{"formula": "the reaction SiH3Cl* → SiH3* + Cl* on Ni/Si-terminated NiSi(111) precovered with 1.9 (Cp) per nm²", "case": "1.54 nm² cell", "xc": "optB88-vdW//rev-vdW-DF2", "remark": "the same calculation in rev-vdW-DF2 missed its lab check on clean surfaces' barriers; the clean surface was searched harder than the layer; it binds differently on the clean surface; the clean surface's cell may differ in width", "energy of the transition state less that on the clean surface, both relative to the gas [eV]": -0.42}
{"formula": "m-hafnium(IV) oxide", "case": "Ca_Hf-Zr_Hf associate, charge -1, spin 1/2, about C1 symmetry, nucleus: Ca with 7 O at 2.20 to 2.39 Å, part of the defect, 2.36 Å from the atom with the most spin", "xc": "DD-PBE0 on HSE06 geometries", "remark": "this charge is never the stable one", "quadrupole coupling eQVzz/h of ⁴³Ca [MHz]": -3.93, "net spin on the atom (in its Voronoi cell) [electrons]": 0.014}
{"formula": "β-trisilicon tetranitride", "case": "point defect Rh_Si, q = +1, w/o free-carrier scattering, directional avg.", "xc": "PBEsol (partly with r2SCAN force constants) + T-matrix and Boltzmann transport", "remark": "the same calculation in r2SCAN missed its lab check on dopants that give free carriers; the defect's scattering is probably a little low; may not be converged in the phonon mesh; this method makes the pure crystal's conductivity far too high; a defect's relative effect may be much too large", "threshold defect concentration (lowering the lattice thermal conductivity at 300 K by 10%) [cm⁻³]": 2.1e+18, "threshold defect concentration (lowering the lattice thermal conductivity at 300 K by 50%) [cm⁻³]": 3.4e+19}
{"formula": "clean Si0.5Ge0.5(001)-2×1", "case": "band of the umbrella of CH3 bonded to Si (one mode per cell) at the reacting site after the step SiH3CH3(g) → SiH2CH3* + H* (at the two atoms of one dimer (bare Si and bare Si)), 2.5 nm² cell", "xc": "rev-vdW-DF2", "remark": "the product may have lower forms", "harmonic wavenumber [cm-1]": 1233}
{"formula": "(100) surface of body-centred tetragonal (P42/mnm) ZnO", "case": "Δμ_H2O = -1.0 eV (vs. the gas-phase H2O molecule, 0 K), most stable termination identified", "xc": "r2SCAN+rVV10", "remark": "this method missed its lab check", "surface energy [J/m²]": 0.82}
{"formula": "Mo2C", "sg": "Pbcn", "case": "V on Mo's site", "xc": "r2SCAN", "Bader charge of V [e]": 1.19, "magnetic moment of V [μB]": 0, "relaxation volume [Å³]": -2.4, "shortest V-C distance [Å]": 2.03}
{"formula": "clean Al(111)", "case": "ordered monolayer of the thiol C11H24OS (R-SH → RS* + ½ H2, R = 11-hydroxyundecyl), 3.63 molecules per square nanometre, with 1 in the computational cell", "xc": "rev-vdW-DF2", "remark": "this kind of calculation missed its lab check", "monolayer thickness (from the uncoated surface's top atom to the molecules', not counting H) [Å]": 12.0}
{"formula": "(101)-oriented alpha-cristobalite SiO2 with a silanol number of 4.9 OH/nm2 (all single silanols)", "case": "reaction O-SiHCl2* + NH3 → O-SiCl2(NH2)* + H2 (co-reactant's ligand exchange; following O-H* + SiHCl3 → O-SiHCl2* + HCl; the grafted Si is bonded to one O of the surface), A_cell = 1.63 nm²", "xc": "HSE06-D3(BJ)//r2SCAN+rVV10 with a ωB97M-V cluster correction", "remark": "not checked against measurements", "adsorption energy before reaction (negative if bound) [eV]": -0.69, "reaction energy (from the separated reactants to the separated products) [eV]": -0.70, "reaction energy (from the separated reactants to the adsorbed products, before desorption) [eV]": -0.80, "desorption energy of the gaseous product [eV]": 0.10}